DFT results

Formula & Space group & Case & Functional & Remark & Result & observed \\
\hline
AlYN2 & Pna21 & (010) facet, film 3.5 angstroms in thickness & mTASK & - & IP 3.1 eV & - \\
In5Ti2 & P4/mbm & (100) facet, film 5.0 angstroms in thickness & PET-OMat-S (machine-learned potential) & - & γ_surf 1.0 J m⁻² & - \\
Ru2Y3Ge4 & C2/m & (010) facet, film 6.4 angstroms in thickness & r2SCAN meta-GGA & - & WF 3.9 eV & - \\
Ni3HfGe2 & P63/mmc & V(Hf)⁰, pure-element reservoirs, 36-atom supercell & rVV10 & doubtful: it includes the strain energy of another functional's geometry & E_f 2.3 eV & - \\
Al3NiTi2 & P63/mmc & (10-10) facet, film 4.4 angstroms in thickness & r2SCAN meta-GGA & - & magnetic moment 0.4 Bohr magnetons per atom & - \\
Pd4Pt2GeSi2 & P1 & Pd(Pt)⁰ (3-fold site), pure-element reservoirs, 27-atom supercell & PET-OMat-S (machine-learned potential) & - & E_f -0.2 eV & - \\
RhAl3 & P42/mnm & - & r2SCAN meta-GGA & - & electronic DOS in a window of about ±0.4 eV centered on the Fermi energy 0.203 states/eV per atom & - \\
GaTi3Zr3Sb2 & P-62m & Bi(Sb), 1-in-6 replacement & DFT (PBEsol) & - & electronic DOS in a window of about ±0.4 eV centered on the Fermi energy 0.601 states/eV per atom & - \\
InAgS2 & R3m & - & SCAN & - & calculated widest gap in the density of states around E_F 0.913 eV; calculated E_gap (HOMO-LUMO) 0.913 eV & InAgS2 (chalcopyrite, I-42d): band gap = 1.87 eV (300 K) \\
CuAg3Zn2Sn2S8 & P1 & - & DFT (PBEsol) & - & polycrystalline transverse sound velocity 1.993 km s⁻¹; Debye temperature from elastic constants 240.1 K & - \\
Sn2CuSr & Cmcm & (001) facet, film 4.5 angstroms in thickness & DFT (PBEsol) & - & γ_surf 0.8 J m⁻² & - \\
Hf4BiAsP2 & P-6m2 & Ti substituting for Hf (3-fold site), 1 in 16 & r2SCAN meta-GGA & - & energy of substitution 0.1 eV & - \\
PtNi2Si3 & R3m & neutral Si vacancy (site 1 of 3), 24-atom cell, from the pure elements & N12 & doubtful: it includes the strain energy of another functional's geometry & E_f 2.8 eV & - \\
Ga8Ni6Mg & R-3 & - & DFT (PBEsol) & without LO-TO splitting & highest phonon wavenumber at q = 0 (without LO–TO splitting) 363 1/cm & - \\
wurtzite MgS & P63mc & (11-20) facet, film 14.1 angstroms in thickness & PET-OMAD-S (machine-learned potential) & - & γ_surf 0.6 J m⁻² & - \\
La6AgAu3 & Amm2 & - & MACE-MPA-0 (machine-learned potential) & - & cell volume per atom 29 Å³ per atom & - \\
Al2GaMg2 & P2/m & - & MS-B86bl & - & electronic DOS in a window of about ±0.2 eV centered on the Fermi energy 0.392 states/eV per atom & - \\
Zn2Pd2SrBa & P-3m1 & Au(Zn), 1-in-8 replacement & BEEF-vdW & doubtful & electronic DOS in a window of about ±0.4 eV centered on the Fermi energy 0.394 states/eV per atom & - \\
YHSe2 & P21/m & freestanding sheet, thickness 1 layer & N12-SX & - & IP 6.5 eV & - \\
Ta6MoC7 & C2/m & - & HSE06 hybrid DFT & - & electronic DOS in a window of about ±0.4 eV centered on the Fermi energy 0.267 states/eV per atom & - \\
InPdCa4 & C2/c & - & r²SCAN+rVV10 & - & calculated bandgap 0.0 eV & - \\
NaTl2CrCl6 & P-3m1 & (11-20) surface, 13.8 Å film & r2SCAN meta-GGA & - & EA 4.5 eV & - \\
InPdBa & P213 & (110) facet, film 10.1 angstroms in thickness & r2SCAN meta-GGA & - & γ_surf 0.6 J m⁻² & - \\
Fe3O4 & I41/amd & As(O), 1-in-16 replacement & HSE06 hybrid DFT & doubtful: it includes the strain energy of another functional's geometry & energy of substitution 5.3 eV & - \\
SnSrNa2I6 & R3 & Hg(Na) (site 2 of 2), 1-in-6 replacement & HISS & - & calculated widest gap in the density of states around E_F 1.744 eV; calculated E_gap (HOMO-LUMO) 0.855 eV; total spin moment per cell 1 Bohr magnetons; maximum local spin moment 0.463 Bohr magnetons & - \\
Ni2TiZrGe2 & P-4m2 & - & DFT (PBEsol) & - & shear modulus (VRH average) 87.84 GPa; VRH Young's modulus 221.7 GPa; TiNiGe–ZrNiGe mixing energy (F-43m endmembers as reference) 19.44 meV atom⁻¹; isotropic Poisson ratio (VRH) 0.262; longitudinal sound velocity v_l (polycrystalline) 6.170 km s⁻¹; polycrystalline transverse sound velocity 3.505 km s⁻¹ & - \\
Mg3Cd3Zn2Se8 & P-4 & neutral Mg vacancy (site 2 of 2), 32-atom cell & r2SCAN meta-GGA & - & average displacement of first-nearest-neighbor atoms away from the defect site -0.080 Å; maximum change in position of a host atom 0.136 Å & - \\
Ni3CoFe & I4mm & (110) facet, film 3.5 angstroms in thickness & DFT (PBEsol) & - & WF 4.9 eV & - \\
BaSO4 & Pnma & Cs substituting for Ba, 1 in 8 & r2SCAN meta-GGA & - & total spin moment per cell 1 Bohr magnetons; maximum local spin moment 0.098 Bohr magnetons & - \\
Mo3WSe3Te5 & P1 & V(Te)⁰ (site 5 of 5), pure-element reservoirs, 24-atom supercell & PET-MAD-S 1.6 (machine-learned potential) & doubtful: it includes the strain energy of another functional's geometry & E_f 2.3 eV & - \\
Ni8Si & I4/mmm & - & PBEsol+DMFT & - & largest long-lived d-shell local moment in the paramagnetic state 0.202 Bohr magnetons; maximum equal-time d-shell moment 1.026 Bohr magnetons & - \\
Au5Ba2As3 & P-4m2 & Kr(i)⁰, 30-atom simulation cell & HSE06 hybrid DFT & - & electronic DOS in a window of about ±0.4 eV centered on the Fermi energy 0.232 states/eV per atom & - \\